DFT results

Formula & System & Theory & Remark & E$_t$ − E$_v$ (+2/+1), a-In$_2$O$_3$ [eV] \\
\hline
Ga replacing In near the interface of an amorphous HfO$_2$ layer on amorphous In$_2$O$_3$ & 3.1 angstroms inside the In$_2$O$_3$ (amorphous) from interface 1 & TASK & one site in one model; a metastable level in HSE06; the glass itself may hold the carrier; involves a charge at which the stack's own anions bond to each other; the same calculation in HSE06 missed its lab check & 1.08 \\